DFT results

Q: What does r2SCAN give for Ti5Sn3N (P63/mcm)?
A: The interband part of Im ε(ω) at a photon energy of 3 eV is 13 and the interband part of Im ε(ω) at a photon energy of 5 eV is 10.

Q: What does r2SCAN give for Cu1 Ga5 La1 (P4/mmm, no. 123)?
A: The Re(ε) at 633 nm is -17 and the imaginary permittivity ε″ at 633 nm is 30.

Q: What does r²SCAN+rVV10 shifted to the HSE06 gap give for Ba2 Ga1 S5 Sc1 (Cmc2_1, no. 36)?
A: The optical absorption edge at 1 μm⁻¹ (direct transitions only) is 2.99 eV, the calculated blueshift of the absorption onset from the bandgap is 0.15 eV, the optical absorption edge at 10 μm⁻¹ (direct transitions only) is 3.83 eV, the α at 589 nm (direct transitions only) is 0.00 per μm and the η_max of an ideal 0.5 μm thick solar cell (direct transitions only) is 4.6 %.

Task: estimate the r2SCAN result for Pt3 Rh1 (Cmmm, no. 65).
Answer: lightness in the CIE L*a*b* color space 90, a* value 0.00, CIELAB b* (+ yellow, − blue) 2 and chroma (C*_ab) 2

Q: What does r2SCAN give for Ga2 Pt1 Zr1 (Cmcm, no. 63)?
A: The ρλ along the worst axis is 25.2 ×10⁻¹⁶ Ω m².

Task: estimate the r²SCAN+U result for Fe1 O7 P2 (Cc, no. 9).
Answer: average net Bader charge per Fe atom 2.06 e, average net Bader charge per P atom 3.89 e and average net Bader charge per O atom -1.41 e

Task: estimate the HSE06 result for Rb3GaCr2Cl9 (P-3m1).
Answer: maximum magnitude of the atomic-sphere moment μ(Cr) 3.49 μ_B

Task: estimate the r2SCAN result for Al4 Ca2 Ga3 In1 (P-4m2, no. 115).
Answer: modulus of the indium nuclear quadrupole coupling e²Qq/h 179 MHz and highest In NQR frequency 29.9 MHz